Computed values

At the r2SCAN ΔSCF on r2SCAN+rVV10 geometries level, a surface Si atom (bonded to Si and 2 Ge, and to As of the adsorbate; 0.7 Å below the adsorbate-free surface's top heavy atom) beside intact adsorbed AsH3 on uncovered (100) face of Si₀.₅Ge₀.₅, reconstructed into asymmetric dimers with primitive (2×2) periodicity (at a coverage of 0.82/nm²) (remark: its lab check passed, but had no case like this; one random arrangement of the alloy; at best metastable, as a reacted form is lower) shows a binding energy E_b of the silicon 2p3/2 level with respect to the vacuum level of the surface without adsorbates (calibrated to one measured line) of 104.70 eV, a Si 2p3/2 chemical shift referenced to the substrate's own Si 2p3/2 line of 0.49 eV, a Si 2p3/2 initial-state shift vs. the substrate line of 0.38 eV and a final-state component of the Si 2p3/2 CLS (referenced to the substrate line) of 0.11 eV. At the r²SCAN level, a F interstitial next to Al at the Si position in low quartz (SiO₂) (μ_tot(q = -1) = 1 μB, μ_tot(q = -2) = 0 μB) (remark: it has rearranged away from the named sites; the pair isn't bound at some charges) shows a ΔQ (-1/-2) of 2.68 amu^½ Å and a maximum ionic displacement between the -1 and -2 charge states of 0.26 angstrom. According to r2SCAN ΔSCF on r2SCAN+rVV10 geometries, a surface O atom (bonded to Ti; accepting an H bond from N, accepting 2 H bonds from O; 0.2 Å below the adsorbate-free surface's top heavy atom) beside reacted trimethyl(pyrrolidino)silane (turned into C7H18NSi (with H from the slab, with no bond to the surface)) on hydroxyl-covered anatase TiO₂(001) with a terminal OH density of 4.7 × 10¹⁴ cm⁻² (at a coverage of 0.78/nm²) (remark: its lab check passed, but had no case like this; the real surface's full reconstruction is left out; other products may be lower) has a binding energy E_b of the oxygen 1s level with respect to the vacuum level of the surface without adsorbates (calibrated to one measured line) of 535.32 eV, an O 1s chemical shift referenced to the substrate's own O 1s line of -0.33 eV, an O 1s initial-state shift vs. the substrate line of -0.61 eV and a final-state component of the O 1s CLS (referenced to the substrate line) of 0.28 eV. According to DD-PBE0 on HSE06 geometries, Ti at the Ge position in α-quartz GeO₂ (charge +1, spin 1/2, about C1 symmetry, nucleus: Ge with 4 O at 1.73 to 1.76 Å, 4.22 Å from the atom with the most spin) (remark: a lower, rearranged state exists) has a C_Q(⁷³Ge) of -19.7 MHz and a ∫(ρ↑ − ρ↓) dV over the atom's Voronoi cell of 0.000 electrons. According to r2SCAN+rVV10, the reaction SnCl2(g) + H* → SnHCl2* (insertion in a surface bond) at a surface Ge atom on H-terminated Ge(111) (periodic surface cell, 1.25 nm²) has a TS distance between the Sn and Ge atoms that become bonded of 2.74 angstrom, a TS distance between the Sn and H atoms that become bonded of 1.89 angstrom, a TS bond length of the Ge–H bond that is cleaved of 2.15 angstrom and a ν_i(TS), lower bound of 243 cm⁻¹. According to optB88-vdW//rev-vdW-DF2, CH₃CH₂CH₂CH₃* dissociation to CH₃CH₂CH₂CH₂* + H* over Si-terminated HfSi(210) (lattice constants b < c < a) (remark: not checked against measurements) has a Δ_rE for separately adsorbed species of 0.58 eV. At the RPBE//rev-vdW-DF2 level, the reaction (CH3)3CNH2* → CH3C(CH2)(CH3)NH2* + H* on Ru(0001) precovered with 5.9 CH3 per nm² (1.02 nm² cell) (remark: any barrier to entering the layer is left out) shows an energy of the activated complex relative to the reactant in the gas phase of 1.68 eV. According to ωB97M-V/SMD//B3LYP-D4, the first intermediate in the aqueous oxidation of the Ge-Si bond of Ge(OH)3-SiH3 (a cluster model of SiGe) by H2O2 with NH3 (3 further explicit waters, etchant at 1 mol/L, its parts already together, multistep oxidation; at this point: with the bond whole) has a Wiberg bond index of the Ge–Si bond to the leaving group of 0.43, a central Ge atomic charge (IAO) of 1.05 e and an IAO-derived partial atomic charge on the Si being displaced of 0.82 e. At the r2SCAN+rVV10//rev-vdW-DF2 level, the elementary step *SiHCl₂ → *SiCl₂ + *H on the Ni/Si-terminated (010) facet of NiSi in the cell setting with b < a < c (remark: the same calculation in rev-vdW-DF2 missed its lab check) shows a forward barrier E_a,fwd, referenced to the adsorbed reactant of 0.47 eV. At the r2SCAN with HSE06 band edges + a polaron self-interaction correction level, Li on Mg's site in MgZn3Se4 (P-43m) (an ordered alloy) (remark: such peaks were too low in GaN; this method missed its lab check on levels) shows a photoluminescence peak energy for radiative recombination of a conduction-band electron with the defect in charge state 0 of 1.76 eV. At the LAK on r2SCAN geometries level, an O atom (bonded to 2 In and 1 Ga; 2.48 Å from the defect) at an O vacancy holding two H (charge +2; as one H on metal and a hydroxyl; the missing O was bonded to 4 In; nearest metals In at 2.1 Å, In at 2.2 Å, In at 2.5 Å, In at 2.6 Å and Ga at 3.6 Å) in amorphous oxide of In and Ga in the atomic ratio 2:1 (remark: such values missed their lab check; a learned potential made the glass) shows a ¹⁷O quadrupole coupling C_Q (eQV_zz/h) of 4.32 MHz. At the r2SCAN molecular dynamics level, one impact of a neutral 5 eV H atom on bare amorphous Al2O3 (incident along the normal, on a line that passes 0.79 Å from O 0.6 Å below the top and 0.88 Å from Al 1.2 Å below the top, slab at 0 K, depths below the host's highest atom, negative above it) (remark: one trajectory, not a mean; a learned potential made the glass) shows an instantaneous projectile kinetic energy (t = 12.9 fs) of 3.60 eV, an instantaneous projectile kinetic energy (t = 15.3 fs) of 3.72 eV, an instantaneous projectile kinetic energy (t = 17.7 fs) of 3.76 eV, an instantaneous projectile kinetic energy (t = 20 fs) of 3.77 eV and an instantaneous projectile kinetic energy (t = 22.3 fs) of 3.76 eV. According to RPBE//rev-vdW-DF2, *HCOOH → *HCOO + *H on C₆H₆*-precovered Mo(110), 1.7 C₆H₆* nm⁻² (cell cross-section 1.75 nm^2) (remark: not checked against measurements) has a Δ_rE for separately adsorbed species of -0.96 eV. At the RPBE level, an isolated Cu adatom at the A step of stepped Hf(0001) (square microfacet) (remark: the same calculation in r2SCAN+rVV10 missed its lab check on barriers; the slab's magnetism may be an artefact) shows a terrace hopping barrier, upper terrace of 0.152 eV, an E_a for step descent by hopping (initial state at the upper step edge) of 0.565 eV, a saddle-point energy for hopping down the step relative to the terrace-diffusion saddle point of 0.513 eV, an E_ex for descent of the step (from the upper edge) of 0.964 eV and an additional step-edge barrier for exchange descent, taken as descent saddle energy minus terrace saddle energy of 0.911 eV. According to GGA-PBEsol, H diffusion along the coincidence interface of Rh(111) with bcc Ta(110) (6:5 coincidence cell, rotation angle 19.5°, Ta strained by -0.4% and -2.4%) (remark: the same calculation in r2SCAN missed its lab check; an idealized interface; the defect probably lies lower away from the interface) has an excess energy of H on an interstitial site over the most favorable H configuration there of 0.00 eV. According to r2SCAN molecular dynamics, the recoil ejection of Al from the surface of initially clean NiAl(110) with 4.3 Cl atoms added per nm² (kick along the outward normal to the Al atom, which has 6 Al-Ni, 4 Al-Al and 1 Al-Cl bonds to the surface and lies 1.92 Å below the highest atom, 0.92 nm² cell at 0 K, one trajectory after a recoil of 9.264 eV) has a magnetization integrated over the atomic spheres of the Al at 6.7 fs of 0.00 Bohr magnetons, a magnetization integrated over the atomic spheres of the Al at 13.94 fs of 0.00 Bohr magnetons, a magnetization integrated over the atomic spheres of the Al at 22.16 fs of 0.00 Bohr magnetons, a magnetization integrated over the atomic spheres of the Al at 30.9 fs of 0.00 Bohr magnetons, a magnetization integrated over the atomic spheres of the Al at 40.14 fs of 0.00 Bohr magnetons and a magnetization integrated over the atomic spheres of the Al at 51.67 fs of 0.00 Bohr magnetons. At the r2SCAN+rVV10 level, 1T-PtS₂ monolayer, free-standing, with adjacent upper-face and lower-face S vacancies at minimum separation and one Sc atom (adatom at its adsorption site, supercell with 46 sheet atoms) shows a top filled electronic level, measured from the vacuum level on the side where the atom sits of -5.31 eV and a LUMO energy relative to the vacuum level on the atom's side of -4.92 eV. At the rev-vdW-DF2//r2SCAN+rVV10 level, ZrCl₄ on the pristine TiO₂-terminated (001) surface of tetragonal SrTiO₃ (associative (non-dissociative) adsorption at 0.83 nm⁻²) (remark: not checked against measurements; the real surface's reconstruction is left out) shows an E_ads (negative for stable adsorption) of -4.74 eV. According to r2SCAN on r2SCAN+rVV10 geometries, a C atom (bonded to 3 H and Ga, and to Hf of the surface) of intact adsorbed GaMe3 on a-HfO₂ with F coverage of 6.7 nm⁻² (at a coverage of 0.84/nm²) (remark: one small patch, and a learned potential made the glass; the surface is metastable, as it has a lower form) has a C Bader charge (ground state) of -0.49 e, a C Bader charge (core-hole state, incl. hole charge) of -1.24 e and a screening electrons gained by the adsorbate with the core hole (Bader count, which overstates charge transfer) of 0.15. According to DD-PBE0 on HSE06 geometries, Zn at the Sn position next to N at the O position in rutile SnO₂ (P4₂/mnm) (charge 0, spin 1/2, about C1 symmetry, nucleus: Sn with 6 O at 2.00 to 2.09 Å, 4.67 Å from the atom with the most spin) (remark: the isotropic part lacks core polarization) has a Fermi contact term of the ¹¹⁹Sn hyperfine interaction of 16.8 MHz and an A_dip(¹¹⁹Sn) (A∥ = A_iso + 2A_dip) of -0.31 MHz. According to harmonic transition-state theory on r2SCAN+rVV10//rev-vdW-DF2, dissociation of adsorbed Si₂H₆ into 2 adsorbed SiH₃ on the Si-terminated NbSi₂(10-12) surface precovered with 9.1 Cl per nm² (cell cross-section 1.53 nm^2) (remark: the same calculation in rev-vdW-DF2 missed its lab check on clean surfaces' barriers; the layer has a lower arrangement that the search missed; the surface itself rearranges; counts from the reactant's rearranged layer; the top may be too high, as its layer is in a higher form than the reactant's; the search may have missed a lower arrangement of the layer; may include a further rebuilding of the surface; getting through the layer probably has a higher barrier; only an estimate, as no saddle converged) has a log10 of the reactive sticking coefficient at 300 °C, neglecting site blocking by the layer of -17.8. According to DD-PBE0 on HSE06 geometries, a substitutional Nb impurity in diamond (C) (charge -1, spin 1, about Td symmetry, nucleus: C with 4 C at 1.52 to 1.55 Å, 3.94 Å from the atom with the most spin, mean of 12 alike) has a carbon-13 contact hyperfine coupling of 1.26 MHz, a b(¹³C) (where A∥ = a + 2b) of 0.44 MHz and a ∫(ρ↑ − ρ↓) dV over the atom's Voronoi cell of 0.005 electrons. According to HSE06 ΔSCF on r2SCAN geometries, B on C's site next to Mg on Si's site in 4H-SiC (P63mc) (4H polytype, charge -1, on the C site with 4 Si at 1.89 Å and the Si site with 4 C at 1.89 to 1.90 Å, atom: Si with 3 C at 1.87 to 1.91 Å and 1 B at 1.92 Å, 1.9 Å from the defect) (remark: such values missed their lab check; the frozen core may make Si's shifts 10 to 20% too large) has a silicon 2p core-electron binding energy minus its value at the same site in the defect-free lattice of -0.77 eV and a Si 2p XPS chemical shift vs. the mean of all silicon sites in the defect-free crystal of -0.79 eV. At the r2SCAN on r2SCAN+rVV10 geometries level, the reaction Si-N + CH3OH → Si-OCH3 + H-N of one molecule with one Si-N bond in H-containing amorphous SiOCN (11 at.% H, simulated as Si₄₀O₄₀N₁₈C₁₀H₁₄) (one 1.74 Å bond picked for low TS energy and forming Si–N–Si angles of 110° and 115°, with 1 O and 3 N on the attacked Si and 3 Si on the leaving N) (remark: not checked against measurements; the glass is a bond-switching model) shows an initial-state energy (molecule next to the bond) referenced to the free gas and the bare glass of -0.45 eV.